First-principles data

Crystal  Case  Theory  Remark  Result
wet-etch step in which aqueous OH⁻ breaks the Si-H bond of the silicon model cluster SiH(SiH3)2-H  3 additional explicit water molecules, 1 M etchant, associative pathway, not the lowest path found  ωB97M-V/C-PCM//B3LYP-D4  this method missed its lab check  ΔG‡ at 25 °C (maximum rise in G from the reactants or any prior minimum) 69.1 kJ/mol
Si-O bond breaking by HF(aq) in SiO2 modeled as a Si(OH)3-OSiF3 cluster  3 additional explicit water molecules, 1 M etchant, associative mechanism  LC-ωPBE-D3(BJ)/SMD//B3LYP-D4  this method missed its lab check  ΔG‡ at 25 °C (maximum rise in G from the reactants or any prior minimum) 47.1 kJ/mol; log10 of the per-bond transition state theory rate in s⁻¹ at 25 °C in 1 M etchant 4.5
Si(NH2)3-NHSiH3 + HCl reaction in water (Si–N bond breaking, silicon nitride cluster model)  3 additional explicit water molecules, 1 M preassociated etchant, direct pathway without an adduct, not the lowest pathway found  DLPNO-CCSD(T)/CBS//B3LYP-D4 plus ωB97M-V/SMD solvation  this method missed its lab check; ωB97M-V's Si-N barriers are far below those from measured etch rates  ΔG‡ at 25 °C (maximum rise in G from the reactants or any prior minimum) 139.9 kJ/mol
Si-Ge bond breaking by HF2⁻(aq) in SiGe modeled as a SiHF2-GeH3 cluster  3 additional explicit water molecules, 1 M etchant, associative mechanism  r2SCAN-D4/SMD//B3LYP-D4  this method missed its lab check; ωB97M-V's barriers for Ge and SiGe are far above those from measured etch rates  ΔG‡ at 25 °C (maximum rise in G from the reactants or any prior minimum) 32.0 kJ/mol; log10 of the per-bond transition state theory rate in s⁻¹ at 25 °C in 1 M etchant 7.2
the aqueous cleavage of the Ge-Si bond of GeH2(SiH3)-SiH3 (a cluster model of SiGe) by water (helped by NH3)  3 further explicit waters, etchant at 1 mol/L, direct path with no adduct  ωB97M-V/C-PCM//B3LYP-D4  this method missed its lab check; ωB97M-V's barriers for Ge and SiGe are far above those from measured etch rates  ΔG‡ at 25 °C (maximum rise in G from the reactants or any prior minimum) 161.9 kJ/mol; log10 of the per-bond transition state theory rate in s⁻¹ at 25 °C in 1 M etchant -15.6
aqueous cleavage of the Hf-O bond of Hf(OH)3-OSi(OH)3 (a cluster model of a silicate of Hf) by acid hydrolysis with H3O⁺  3 additional explicit water molecules, 1 M etchant, hydrolysis  ωB97M-V/SMD//B3LYP-D4  this method missed its lab check; the metal has fewer neighbors than in many solids, so may react far more easily than its film; the metal may hold too few waters; ωB97M-V's barriers on metals are below measured ones; forms with a further bridge, which can be much lower, were left out  ΔG‡ at 25 °C (maximum rise in G from the reactants or any prior minimum) 66.5 kJ/mol; log10 of the per-bond transition state theory rate in s⁻¹ at 25 °C in 1 M etchant 1.2
aqueous cleavage of the Si-O bond of Si(CH3)(OH)2-OSiH3 (a cluster model of a low-k organosilicate) by water (helped by H2PO4⁻)  3 additional explicit water molecules, 1 M etchant, associative mechanism  LC-ωPBE-D3(BJ)/SMD//B3LYP-D4  this method missed its lab check  ΔG‡ at 25 °C (maximum rise in G from the reactants or any prior minimum) 78.5 kJ/mol; log10 of the per-bond transition state theory rate in s⁻¹ at 25 °C in 1 M etchant -1.0
aqueous cleavage of the Si-N bond of SiCl(OH)2-NHSiH3 (a cluster model of nitride with leftover Cl) by HF with H3O⁺  associative route in 1 M pre-associated etchant with 3 extra explicit solvent waters  r2SCAN-D4/SMD//B3LYP-D4  this method missed its lab check; ωB97M-V's Si-N barriers are far below those from measured etch rates  ΔG‡ at 25 °C (maximum rise in G from the reactants or any prior minimum) 45.8 kJ/mol; common logarithm of the transition-state theory (TST) rate per bond per second with 1 molar pre-associated etchant at 25 °C 4.8
Hf-O bond-breaking reaction in wet etching of Hf silicate by aqueous H3PO4 (cluster model Hf(OH)3-OSi(OH)3)  microsolvated by 3 additional H2O, etchant at 1 M, associative route (new group binds the metal first), not the lowest identified  r2SCAN-D4/SMD//B3LYP-D4  this method missed its lab check; the metal has fewer neighbors than in many solids, so may react far more easily than its film; the metal may hold too few waters; ωB97M-V's barriers on metals are below measured ones; forms with a further bridge, which can be much lower, were left out  ΔG‡ at 25 °C (maximum rise in G from the reactants or any prior minimum) 54.5 kJ/mol
aqueous oxidation of the Si-Sb bond of SiH2(OH)-SbH2 (a cluster model of antimony-doped silicon) by H2O2  reactants plus 3 explicit H2O, etchant conc. 1 M, multistep oxidative route  ωB97M-V/SMD//B3LYP-D4  this method missed its lab check  ΔG‡ at 25 °C (maximum rise in G from the reactants or any prior minimum) 85.5 kJ/mol; log10 of the per-bond transition state theory rate in s⁻¹ at 25 °C in 1 M etchant -2.2; log_10 of the per-bond second-order Eyring rate constant (M⁻¹ s⁻¹) at 25 °C in the dilute limit -2.2
aqueous cleavage of the Si-O bond of Si(OH)2-O in the ring Si(OH)2O(Si(OH)2O)2 (a cluster model of strained SiO2) by acid hydrolysis with H3O⁺  3 additional explicit water molecules, 1 M etchant, associative mechanism  PBE0-D3(BJ)/SMD//B3LYP-D4  this method missed its lab check; probably too high, as the hydronium must stay beside the bond  ΔG‡ at 25 °C (maximum rise in G from the reactants or any prior minimum) 91.4 kJ/mol; log10 of the per-bond transition state theory rate in s⁻¹ at 25 °C in 1 M etchant -3.2
aqueous acid attack by H3O⁺ on cluster-modeled AlAs (AlCl2(H2O)-AsH2) with hydrolytic Al-As bond rupture  3 additional explicit water molecules, 1 M etchant, hydrolysis  r2SCAN-D4/SMD//B3LYP-D4  this method missed its lab check; the metal has fewer neighbors than in many solids, so may react far more easily than its film; the metal may hold too few waters; ωB97M-V's barriers on metals are below measured ones  ΔG‡ at 25 °C (maximum rise in G from the reactants or any prior minimum) 26.6 kJ/mol; log10 of the per-bond transition state theory rate in s⁻¹ at 25 °C in 1 M etchant 8.1
OH⁻-induced Si–C bond scission in SiF3–CH3 (low-k OSG cluster model) in aqueous solution  6 additional explicit water molecules, 1 M etchant, associative pathway, not the lowest path found  r2SCAN-D4/SMD//B3LYP-D4  this method missed its lab check  ΔG‡ at 25 °C (maximum rise in G from the reactants or any prior minimum) 130.6 kJ/mol
Y-O bond breaking by HF2⁻(aq) in Y2O3 modeled as an YF2(H2O)-OY(OH)2(H2O) cluster  pathway with the entering group first bound to the metal, at 1 M etchant with 3 more explicit waters  LC-ωPBE-D3(BJ)/SMD//B3LYP-D4  this method missed its lab check; rough, as its top isn't a saddle; the metal has fewer neighbors than in many solids, so may react far more easily than its film; the metal may hold too few waters; ωB97M-V's barriers on metals are below measured ones; forms with a further bridge, which can be much lower, were left out  ΔG‡ at 25 °C (maximum rise in G from the reactants or any prior minimum) 36.6 kJ/mol; log10 of the per-bond transition state theory rate in s⁻¹ at 25 °C in 1 M etchant 6.4
F⁻ attack on the germanium model cluster GeH(GeH3)(OH)-GeH3 with Ge–Ge bond rupture in aqueous solution  3 additional explicit water molecules, 1 M etchant, associative pathway, not the lowest path found  LC-ωPBE-D3(BJ)/SMD//B3LYP-D4  this method missed its lab check; rough, as a constrained structure stands in for a saddle; ωB97M-V's barriers for Ge and SiGe are far above those from measured etch rates  ΔG‡ at 25 °C (maximum rise in G from the reactants or any prior minimum) 139.5 kJ/mol
the aqueous oxidation of the Ge-H bond of Ge(SiH3)2F-H (a cluster model of SiGe) by H2O2  3 further explicit waters, etchant at 1 mol/L, a second alternative to the lowest path found, multistep oxidation  PBE0-D3(BJ)/SMD//B3LYP-D4  this method missed its lab check; rough, as a constrained structure stands in for a saddle; a closed shell was kept, though an open one is lower; ωB97M-V's barriers for Ge and SiGe are far above those from measured etch rates  ΔG‡ at 25 °C (maximum rise in G from the reactants or any prior minimum) 134.0 kJ/mol
aqueous cleavage of the Si-H bond of Si(SiH3)3-H (a cluster model of silicon) by water (helped by F⁻)  3 additional explicit water molecules, 1 M etchant, associative mechanism  LC-ωPBE-D3(BJ)/SMD//B3LYP-D4  this method missed its lab check  ΔG‡ at 25 °C (maximum rise in G from the reactants or any prior minimum) 142.4 kJ/mol; log10 of the per-bond transition state theory rate in s⁻¹ at 25 °C in 1 M etchant -12.1
Si-O bond breaking by H2PO4⁻(aq) in SiO2 modeled as a SiF3-OSiH3 cluster  3 additional explicit water molecules, 1 M etchant, associative pathway, not the lowest path found  r2SCAN-D4/SMD//B3LYP-D4  this method missed its lab check  ΔG‡ at 25 °C (maximum rise in G from the reactants or any prior minimum) 31.3 kJ/mol
the aqueous cleavage of the Si-C bond of SiF-CH2 at a corner of the cage Si4(CH2)6, whose other corners bear H (a cluster model of SiC) by HF2⁻  3 further explicit waters, etchant at 1 mol/L, associative path  ωB97M-V/C-PCM//B3LYP-D4  this method missed its lab check  ΔG‡ at 25 °C (maximum rise in G from the reactants or any prior minimum) 164.9 kJ/mol; log10 of the per-bond transition state theory rate in s⁻¹ at 25 °C in 1 M etchant -16.1
Si-Si bond cleavage in Si(SiH3)(OH)F-SiH3 (a cluster model of silicon) by HF in aqueous solution  3 additional explicit water molecules, 1 M etchant, associative mechanism  PBE0-D3(BJ)/SMD//B3LYP-D4  this method missed its lab check  ΔG‡ at 25 °C (maximum rise in G from the reactants or any prior minimum) 76.3 kJ/mol; log10 of the per-bond transition state theory rate in s⁻¹ at 25 °C in 1 M etchant -0.6
attack of HF in water that breaks the Ge-Ge bond of Ge(GeH3)(SiH3)(OH)-GeH3 (a model cluster for SiGe)  microsolvated by 3 extra waters, 1 mol/L etchant, direct reaction without forming an adduct, not the most favorable path found  ωB97M-V/C-PCM//B3LYP-D4  this method missed its lab check; rough, as a constrained structure stands in for a saddle; ωB97M-V's barriers for Ge and SiGe are far above those from measured etch rates  ΔG‡ at 25 °C (maximum rise in G from the reactants or any prior minimum) 150.9 kJ/mol
Ge–Si bond cleavage in Ge(SiH3)(OH)2-SiH3 (SiGe cluster model) by HF with acetic acid in aqueous solution  associative route in 1 M pre-associated etchant with 3 extra explicit solvent waters  r2SCAN-D4/SMD//B3LYP-D4  this method missed its lab check; ωB97M-V's barriers for Ge and SiGe are far above those from measured etch rates  ΔG‡ at 25 °C (maximum rise in G from the reactants or any prior minimum) 131.9 kJ/mol; common logarithm of the transition-state theory (TST) rate per bond per second with 1 molar pre-associated etchant at 25 °C -10.3
the aqueous cleavage of the Si-O bond of Si(OPO(OH)2)(OSiH3)2-OSiH3 (a cluster model of SiO2) by HF2⁻  3 further explicit waters, etchant at 1 mol/L, an alternative to the lowest path found, associative path  r2SCAN-D4/SMD//B3LYP-D4  this method missed its lab check  ΔG‡ at 25 °C (maximum rise in G from the reactants or any prior minimum) 26.5 kJ/mol
oxidation of the Ge–Si bond in SiGe (modeled by the cluster Ge(SiH3)(OH)2-SiH3) by H2O2 combined with NH3 in aqueous solution  3 extra waters included explicitly, relative to the preassociated etchant at 1 M, multistep oxidation path  ωB97M-V/SMD//B3LYP-D4  this method missed its lab check; ωB97M-V's barriers for Ge and SiGe are far above those from measured etch rates  ΔG‡ at 25 °C (maximum rise in G from the reactants or any prior minimum) 65.2 kJ/mol; common logarithm of the transition-state theory (TST) rate per bond per second with 1 molar pre-associated etchant at 25 °C 1.4